Calculated properties

1. a 4-atom W cluster on TiN(111), with a full layer of NH in the places of the next N, lowest flat-lying form: r2SCAN+rVV10 (remark: an idealized termination) shortest W-W distance in the cluster 2.33 Å, shortest interatomic distance to N in the surface 2.00 Å, Σq_Bader over the cluster atoms 1.56 e, net Hirshfeld spin moment of the cluster 0.7 μ_B, cluster–substrate binding energy excluding the relaxation of the detached cluster (positive = bound) 4.17 eV